Simulation summary

[BEEF-vdW] BaCaMn₄As₄ [Pm, #6]: density of states within about 0.2 eV of the Fermi energy = 0.687 states/eV per atom, largest on-site spin moment = 2.989 μ_B
[HSE06] Mg₂ScPd₃ [P4/mmm, #123]: density of states within about 0.2 eV of the Fermi energy = 0.337 states/eV per atom
[WC] FeCo₂Pt [P4/mmm, #123]: density of states within about 0.2 eV of the Fermi energy = 1.034 states/eV per atom, average v_F = 3.188 10⁵ m/s, spin polarisation of the electronic states near the Fermi level = -41.99 %, largest on-site spin moment = 2.696 μ_B
[AM05] Ca₄Zn₂Al [R3̄m, #166]: density of states within about 0.2 eV of the Fermi energy = 0.737 states/eV per atom